At the r2SCAN level, intermetallic Mg14ZrAl [Amm2] shows a modulus of rigidity (G) of 20.1 GPa, a Young's modulus of 52.5 GPa, a lateral contraction ratio ν of 0.31, a calculated density of 2.17 g/cc, a bulk modulus of 45.8 GPa and an A^U of 1.0.
At the r2SCAN level, Ba3AgBi2O9 [P-3m1] shows a shortest Bi–O bond length of 2.10 angstrom, a shortest Ag–O bond length of 2.15 angstrom and a shortest Ba–O bond length of 2.95 angstrom.